Calculated properties

formula & symmetry & system & method & remark & result & observed \\
\hline
COS & R3m & -1% biaxial strain in the (10-10) plane & TASK & doubtful & hole eff. mass (directional harmonic avg.) 5.065 mₑ & - \\
Na$_{2}$ScSbS$_{4}$ & P2/m & - & HSE06 & doubtful: it includes the strain energy of another functional's geometry & enthalpy of formation -1.3 eV atom⁻¹ & - \\
Nb$_{15}$V & Cmmm & - & MACE-MPA-0 (machine-learned potential) & - & mean atomic volume 18 Å3/atom & - \\
NpN$_{2}$ & Fm-3m & - & HSE06 & doubtful & bulk modulus B$_{0}$ 176 GPa & - \\
Hf$_{3}$NbN$_{4}$ & C2/c & - & optPBE-vdW & doubtful: it includes the strain energy of another functional's geometry & enthalpy of formation -1.7 eV atom⁻¹ & - \\
Nd$_{2}$MnReSn$_{2}$ & P-4m2 & - & r2SCAN & doubtful & mean atomic volume 25 Å3/atom & - \\
BaScGa2O6 & R-3 & - & PBEsol & - & DOS within ~0.2 eV of E$_{F}$ 1.261 states/eV per atom & - \\
La$_{6}$IrO$_{12}$ & R-3 & +2% biaxial strain in the (0001) plane & mBEEF & - & total magnetic moment per atom 0.2 Bohr magnetons per atom & - \\
MnBi$_{2}$O$_{6}$ & P-31m & - & PBEsol & - & DOS within ~0.2 eV of E$_{F}$ 0.461 states/eV per atom; spin polarization near E$_{F}$ 17.24 %; largest local magnetic moment (spin contribution) 2.224 μ_B & - \\
Ti$_{2}$MoGe$_{2}$Si$_{4}$ & C222 & +0.75% biaxial strain in the (100) plane & AM05 & - & DOS within ~0.2 eV of E$_{F}$ 0.310 states/eV per atom & - \\
Ca$_{3}$SnF$_{2}$ & Cmcm & - & AM05 & doubtful & average electron effective mass 0.54 mₑ & - \\
ZnAs$_{2}$Te & R3m & +0.5% biaxial strain in the (0001) plane & HSE06+D3 & doubtful & average electron effective mass 0.23 mₑ & - \\
AgZnGaS$_{3}$ & Cm & - & HSE06 & - & a 12.98 Å; b-axis length 3.817 Å; unit-cell parameter c 5.686 Å; density ρ 4.444 g/cm³; mean nearest-neighbor separation 2.323 Å; cell angle beta (conventional cell) 115.9 deg & - \\
LuPo & P6$_{3}$/mmc & - & HSE06 & without LO-TO splitting & highest phonon wavenumber at q = 0 (without LO–TO splitting) 121 cm^-1 & - \\
AuCu$_{3}$ & I4/mmm & - & PBEsol & - & calculated band-gap energy 0.0 eV & AuCu3 (phase not stated): band gap 0 eV (metallic, no gap) \\
Fe$_{3}$PtPdNi$_{7}$ & Pmmm & +3.6% shear strain between [010] and [001] & BEEF-vdW & - & DOS within ~0.4 eV of E$_{F}$ 0.939 states/eV per atom; spin polarization near E$_{F}$ -64.20 %; largest local magnetic moment (spin contribution) 2.986 μ_B & - \\